DFT results

Calculations on ZrO2 in the polar orthorhombic Pca2_1 phase ((101) film at +2% biaxial strain) with r²SCAN (remark: not checked against measurements) yield a computed bandgap of 4.36 eV.

Calculations on Zr on Si's site next to a vacancy of O in α-quartz SiO2 (P3221) (charge -1, spin 1/2, about C1 symmetry, nucleus: Si with 3 O at 1.68 Å, 2.66 Å from the atom with the most spin) with DD-PBE0 on HSE06 geometries (remark: the isotropic part lacks core polarization) yield a ²⁹Si a_iso of 85.7 MHz and an axial component b of the ²⁹Si hyperfine tensor (A∥ = a + 2b) of -5.84 MHz.

Calculations on the reaction H2Se(g) → SeH* + H* (dissociative adsorption) at two neighbouring rebonded atoms at a step's foot (bare Si and bare Si) on otherwise H-passivated Si(001)-2×1 surface with rebonded SB steps (4.73 nm² cell) with rev-vdW-DF2//r²SCAN+rVV10 (remark: not checked against measurements) yield an energy of adsorption before reaction, with negative values for bound states of -0.32 eV and a product energy referenced to the separated reactants of -2.93 eV.

With r²SCAN, we obtain for the point defect N_{i} in IGZO (P2/m) (Ga and Zn ordered in rows, charge +3) a Bader charge of one O atom 4.4 Å from the defect center of -1.28 e.

Calculations on a free-standing (011) slab of polar orthorhombic (Pca21) HfO2 with 8 cation layers (polar axis c, at -1.5% biaxial strain, bare, faces named by its polarization as cut) with r²SCAN+rVV10 (remark: not checked against measurements; the film left that phase as it relaxed, and what it became depends on the search) yield an average bond length d_avg of O coordinated to 3 metal atoms at the surface with negative polarization charge of 2.13 Å and an average net Bader charge of O with 3 cation neighbors at the P− surface of -1.31 e.

With RPBE//rev-vdW-DF2, we obtain for cyclo-CCH(O)CH2CH2CHCH_ads at the Ru(10-11) surface (remark: the same calculation in rev-vdW-DF2 missed its lab check) a ΔE_form with H2O, CH4 and H2 gases as the energy reference of 7.25 eV.

With r²SCAN+rVV10, we obtain for the reaction SiMe3(NMe2) → SiMe3* + NMe2* (SiMe3(NMe2) = (dimethylamino)trimethylsilane) on Mo(110), with half a layer of O in threefold hollows (2×1) (1.12 nm² cell) a Si–N separation at the saddle point for the bond that breaks of 2.17 Å and a lower bound on the imaginary frequency along the reaction coordinate at the transition state of 44 cm-1.

With RPBE//rev-vdW-DF2, we obtain for H loss from cyclic CH(SiH3)CHCHCHCH* to cyclic CH(SiH2)CHCHCHCH* and adsorbed H on Si-terminated CoSi2(111) (remark: DFT didn't follow the whole path) a TS energy vs. gas-phase reactant of 1.17 eV.

With ωB97M-V/SMD//B3LYP-D4 with no outer waters, we obtain for the monoanion [MnCl4(H2O)2]⁻ in water solution (octahedral, quintet) an IAO partial charge of Mn of 1.43 e, a mean partial charge per chlorine ligand in the intrinsic atomic orbital basis of -0.64 e, an IAO charge per coordinated H2O (avg.) of 0.06 e, an IAO charge on the most positive H of 0.423 e and a Mn spin population of 4.07.

With transition-state theory on HSE06-D3(BJ)//r²SCAN+rVV10 with a ωB97M-V cluster correction, we obtain for the etch step (*C)3SiH + NF2(g) → (*C)3Si• + NHF2(g) (NF2• taking H) on SiC (4H polytype, (0001) surface, each top Si singly H-terminated) (0.98 nm² cell) (remark: r2SCAN+rVV10 missed its lab check on barriers; on the hexagonally stacked one of this polytype's two terraces; semilocal DFT tends to lower or remove radicals' barriers; the products lie above the transition state) a common logarithm of the rate in s⁻¹ per empty site for crossing the barrier from the gas at 1 Torr and 25 °C of -12.4, a common logarithm of the rate in s⁻¹ per empty site for crossing the barrier from the gas at 1 Torr and 250 °C of -5.9, a common logarithm of the rate in s⁻¹ per empty site for crossing the barrier from the gas at 1 Torr and 600 °C of -2.3 and a common logarithm of the rate coefficient in s⁻¹ for crossing the barrier from the adsorbed state at 25 °C of -3.8.

With RPBE//rev-vdW-DF2, we obtain for Si2H6* → SiH3SiH2* + H* on Rh(111) precovered with 9.9 Si/nm² (1.01 nm² cell) (remark: the reactant is unbound in this method, so this means little) a barrier height from the adsorbed reactant to the transition state of 0.25 eV.

With LC-ωPBE-D3(BJ)/SMD//B3LYP-D4, we obtain for the cleavage of the Si–N bond of the silicon nitride cluster model Si(NH2)2(OH)-NHSiH3 by HF in aqueous solution (3 further explicit waters, etchant at 1 mol/L, an alternative to the lowest path found, associative path) (remark: this method missed its lab check; ωB97M-V's Si-N barriers are far below those from measured etch rates) a Gibbs energy of activation at 25 °C taken as the largest increase from the reactants or any preceding minimum of 52.9 kJ mol⁻¹.

Calculations on Ti(NH2)I4* → TiI4* + NH2* on N/Ti-terminated TiN(100) with harmonic transition-state theory on RPBE//rev-vdW-DF2 (remark: an adsorbed state has a lower form, perhaps behind a barrier; a lower minimum than the products' lies just after the saddle) yield a log10 of the backward rate constant in site⁻¹ s⁻¹ at 300 °C and unit coverages of 9.9.

Calculations on an adlayer of ScCp on Sc/Si-terminated ScSi(010) (axes c < a < b) (1.6 nm² cell) with rev-vdW-DF2 (remark: not checked against measurements; the program warned about an electronic state) yield a mean formation energy per adsorbate at 5.0 per nm², against Sc(s), CH4(g) and H2(g) of 4.16 eV.

With scalar-relativistic CCSD(T), we obtain for the Al + Rh system (two neutral atoms in free space) (lowest electronic state found, classical scattering by the repulsive part of the potential, by centre-of-mass energy) (remark: not checked against measurements) an elastic momentum-transfer cross section Qm at 100 eV of 3.56 Å², an elastic momentum-transfer cross section Qm at 300 eV of 2.19 Å², an elastic momentum-transfer cross section Qm at 1000 eV of 1.09 Å² and an elastic momentum-transfer cross section Qm at 3000 eV of 0.522 Å².

With r²SCAN+rVV10 on rev-vdW-DF2 geometries, we obtain for an ordered monolayer of the thiol C12H10S (R-SH → RS* + H*, R = biphenyl-4-yl, H* on a surface anion) on bare (101)-oriented anatase TiO2 substrate (3.45 molecules per nm², 2 per cell) (remark: this kind of calculation missed its lab check; such changes were mostly too negative; protons moved, so the layer isn't quite the equation's product) a surface-dipole contribution to the work function change on coating (vacuum-level step, no band bending) of -0.84 eV.